Simulation summary

formula, case, functional, remark, result
bare Co(0001), "surface Co atom (bonded to 9 Co, and to Al of the adsorbate; 0.1 Å below the adsorbate-free surface's top heavy atom; one of 2 alike) beside the adsorbed product of the step AlCl3 → AlCl2* + Cl*, coverage 1.19 per nm²", PBEsol ΔSCF on r2SCAN+rVV10 geometries, "its lab check passed, but had no case like this; the product may have lower forms; about the mean of a spin-split line", Co 2p3/2 core-level shift with respect to the substrate line -0.10 eV
hydroxylated α-Al2O3(0001) termination with 15.3 μ-OH/nm², "Co atom (in C5H5Co; bonded to 5 C, and to 3 O of the surface) of the adsorbed product of the step O-H* + CoCp2 → O-Co(C5H5)* + CpH, adsorbed at an areal density of 0.73/nm²", r2SCAN ΔSCF on r2SCAN+rVV10 geometries, "not checked against measurements; the program warned about the relaxation's electronic state; the product may have lower forms; less sure, as electrons probably drifted into a level that the hole pulls down; about the mean of a spin-split line; functionals disagree widely; less sure for a transition metal in a compound", core-level cobalt 2p3/2 binding-energy shift relative to Co bonded to 7 C in gaseous CoCp(CO)2 -2.31 eV; final-state (screening) part of the Co 2p3/2 shift (relative to Co bonded to 7 C in gaseous CoCp(CO)2) -0.34 eV